Simulation summary

Task: estimate the transition-state theory on r²SCAN+rVV10 (no better than guessing on published processes) result for the initial uptake of bis(ethylcyclopentadienyl)ruthenium after the inhibitor (dimethylamino)trimethylsilane (100 Pa; a layer with a one-molecule gap in each cell wherever it stays, which leaves bare Al2O3 with none) on bare Ru(0001) versus bare amorphous Al2O3 (precursor supplied at 10 Pa) (remark: this method missed its lab check on sticking probabilities; first steps on ideal surfaces, not a film's selectivity; one patch of a glass that a learned potential made; the limits are for a further step that takes 1 s or no time; this approach missed its lab check on selectivity; uptake on Ru(0001) may be too high; uptake on bare Al2O3 may be too high).
Answer: lower limit of log10 of the uptake rate on Ru(0001) over that on bare Al2O3 (150 °C) 0.0, lower limit of log10 of the uptake rate on Ru(0001) over that on bare Al2O3 (250 °C) 0.0, lower limit of log10 of the uptake rate on Ru(0001) over that on bare Al2O3 (350 °C) 10.3, upper limit of log10 of the uptake rate on Ru(0001) over that on bare Al2O3 (150 °C) 20.2, upper limit of log10 of the uptake rate on Ru(0001) over that on bare Al2O3 (250 °C) 19.8 and upper limit of log10 of the uptake rate on Ru(0001) over that on bare Al2O3 (350 °C) 19.4